[r²SCAN] Ca8Pd2Al (C2/m, no. 12): volume per atom = 31.1 A^3/atom
[r²SCAN+rVV10] Ag2GaTeSe4 (P1, no. 1): density of states at the Fermi energy including spin-orbit interaction = 0.39 per eV per atom
[r²SCAN+rVV10] C2H8CdCl2N4S2 (Pmn21, no. 31): E above hull = 72 meV per atom, cohesive energy (E_coh) = 3.80 eV per atom, ρ_calc = 2.37 g/cm³
[r²SCAN] TiRhAu (Imm2, no. 44): avg. Bader vol. (Ti) = 9.3 Å^3, avg. Bader vol. (Rh) = 17.6 Å^3, avg. Bader vol. (Au) = 20.1 Å^3
[r²SCAN] Sc2Rh5InGe2 (P4/mbm): L* = 78, CIELAB a* = 2, b* (CIELAB color) = 6, chroma in the CIE L*a*b* colour space = 7
[r²SCAN] Rh2InSi2 (I4/mmm, no. 139): Im ε_inter at ħω = 3 eV = 13, Im ε_inter at ħω = 5 eV = 11
[r²SCAN+rVV10 shifted to the HSE06 gap] BaTmAgSe3 (Cmcm): refractive index extrapolated to infinite wavelength = 2.56, high-frequency dielectric constant = 6.58, real refractive index (589 nm) = 2.76, double refraction at long wavelengths = 0.053, 589 nm birefringence = 0.085, lowest photon energy with direct absorption coefficient α_dir ≥ 1 μm⁻¹ = 2.50 eV
[r²SCAN+rVV10] La2PtTe (R3m, no. 160): n(La 5d) per atom summed over filled states = 2.0, EF-referenced center of mass of the occupied La 5d partial DOS = -2.74 eV, n(La 4f) per atom summed over filled states = 0.2, EF-referenced center of mass of the occupied La 4f partial DOS = -2.65 eV, n(Pt 5d) per atom summed over filled states = 8.9, EF-referenced center of mass of the occupied Pt 5d partial DOS = -3.73 eV